Calculations on Ga5Al3N7P (P3m1) with SevenNet-0 (machine-learned potential) yield an elastic constant C44 of 57.61 GPa, a Poisson's ratio (Hill average) of 0.307 and a Vickers hardness (empirical estimate) of 10.40 GPa.

With DFT-r2SCAN, we obtain for the (311) surface of Pt (Fm-3m) (9.5 Å film) a surface energy of 2.01 J/m². Measurements on Pt (Fm-3m) find a mean surface energy of 2.28 J/m² (at the melting point).

With DFT-r2SCAN, we obtain for the (11-20) surface of CuCrS2 (R3m) (3.5 Å film) a net moment of 0.75 μB per atom.

With DFT-r2SCAN, we obtain for a (112̄0)-oriented V₂ZnN surface (R3̄m) (5.7 Å thick film) a mean distance to the nearest neighbour of 2.082 Å, a distance between the film's outermost nuclei of 4.642 Å and a shortest distance between two atoms of 1.851 Å.

Calculations on RuNi₄ (I4/m) with PET-OMat-S (machine-learned potential) yield a shear modulus (Hill average) of 98.62 GPa, a Young's modulus (Hill average) of 253.9 GPa, an elastic constant C11 of 304.7 GPa, an elastic constant C12 of 140.0 GPa, an elastic constant C13 of 158.6 GPa and an elastic constant C33 of 266.9 GPa.

With vdW-DF3-opt2, we obtain for a neutral Se-on-P antisite in Y8GaP3Se4 (R-3m) (32-atom cell, from the pure elements) (remark: doubtful: it includes the strain energy of another functional's geometry) a defect formation energy of -0.27 eV.

With MACE-MPA-0 (machine-learned potential), we obtain for an Au_Rh center in V₇Rh (Im3̄m) (site fraction 1/4) a substitution energy of 1.37 eV.

Calculations on LiNbSe3 (R-3) with M06-SX yield a calculated band gap of 1.50 eV.

Calculations on a (101)-oriented Sc₅Ag₄Zn surface (P4/mmm) (13.2 Å thick film) with DFT-HSE06 yield a calculated band gap of 0.00 eV.

Calculations on a neutral N interstitial in BaAg3Sb2 (P-1) (24-atom cell, from the pure elements) with DFT-PBEsol yield a defect formation energy of 1.18 eV.

With r2SCAN+D3(BJ), we obtain for a Br_S center (3-fold site) in Bi₄As₂S₃ (P3̄m1) (site fraction 1/12) a lattice constant a of 4.142 Å, a lattice constant c of 16.20 Å, a mean distance from the doped site to its 3 nearest neighbours of 3.046 Å and a change in volume per atom of 1.775 %.

Calculations on a Ni_Co center (next to 8 Co and 4 Pd) in Co₅Pd₃ (I4/mmm) (20% Ni-doped) with rev-vdW-DF2 yield a density of states within about 0.4 eV of the Fermi level of 1.217 states/eV per atom, a spin polarisation near the Fermi level of -72.23 %, a net spin moment of the cell of 8.874 μB and a largest spin moment on one atom of 1.791 μB.